Computed values

Hg2Zn3Te5 in Cm; PBEsol; atomic volume 30.3 A^3/atom
LaFeO3 in R-3c, (11-20) surface, 8.2 Å film; PBEsol; average nearest-neighbor distance 1.980 Å; film thickness t from the outermost nuclear positions 7.378 Å; minimum nearest-neighbour distance 1.843 Å
Ti2TaIr in P4/mmm, (110) surface, 8.7 Å film; r2SCAN; density of states within about 0.2 eV of the Fermi energy 0.854 states/eV per atom
Ca1 Cr2 Se4 in P2/m; r2SCAN; a 6.394 Å; unit-cell edge length b 3.782 Å; lattice parameter c 6.951 Å
Bi2 O6 U1 in P-3m1, Sb atom occupying a Bi lattice site (Sb_{Bi}), substitution level 1/8; PBEsol; energy of substitution 0.31 eV
Ge1 Hf1 Ti1 in Fmmm; PBEsol; atomic volume 17.2 A^3/atom
Ni1 P7 Zn4 in P1, intermediate pair; HSE06; theoretical widest gap in the density of states around EF 0.769 eV; theoretical energy of the lowest unoccupied state relative to the highest occupied state 0.769 eV
O10 Sr1 V4 in P-1; r2SCAN; largest single-site spin moment (m_max) 0.619 μ_B
Co1 Pd1 Zn2 in P4/mmm, (110) surface, slab thickness = 8.2 Å; PBEsol; magnetic moment 0.30 μB/atom
La16 Mg9 Y2 in C2/m, short dopant–dopant distance; HISS (remark: doubtful: it includes the strain energy of another functional's geometry); energy change ΔE on forming the pair from isolated defects 0.012 eV
Ga2 Mg1 Te4 in R-3m, two-dimensional (2D) nanosheet, number of layers: 1; HSE06+D3; theoretical smallest direct gap 0.917 eV
diplatinum silicide in P31m, Sc atom occupying a Pt lattice site (Sc_{Pt}) (11-fold site), substitution level 1/18; HISS; density of states within about 0.4 eV of the Fermi energy 0.134 states/eV per atom